First-principles data

Ni3Cu on Ni(111) at 150 °C | PBE | lowest ΔE for place exchange with the second layer 0.14 eV | adsorption energy of CO -1.96 eV | C–O stretching frequency of atop CO 2037 cm-1 | coverage of CO 0.50 ML
SrLaAl4 (space group Immm, #71) | DFT-r2SCAN | E_f -0.38 eV atom⁻¹
ilmenite NaBiO3 | r2SCAN+rVV10 | density ρ 6.61 g/cc | decomposition energy ΔE_d (compound minus competing phases) -11 meV per atom | cohesive energy per atom 3.77 eV atom⁻¹ [measured: density 6.5 g/cm³ (given as relative density)]
ordered Sr0.25Ca0.75O (space group Pm-3m, #221) | DFT-r2SCAN | density ρ 3.83 g/cc | decomposition energy ΔE_d (compound minus competing phases) 45 meV per atom | cohesive energy per atom 5.54 eV atom⁻¹